Computed values

When Sc₂Cu₂S₃Se [C2] (at 1.5 GPa) is calculated with r²SCANh, the calculated minimum direct band gap is 2.155 eV.
We ran HSE06@PBE on HfSiC₂ [P6₃mc] and found that its calculated E_g is 1.61 eV.
We ran MACE-MPA-0+D3(BJ) (machine-learned potential) on GaLuO₃ [P6₃/mmc] (-1.2% uniaxial strain along [1-100]) and found that its lowest zone-center optical phonon frequency (negative if imaginary) is 74.00 cm-1.
When Pt₂ZnCdF₁₂ [P1̄] (-1.5% biaxial strain in the (001) plane) is calculated with PBE+rVV10L (remark: doubtful), the electron effective mass is 2.29 m0.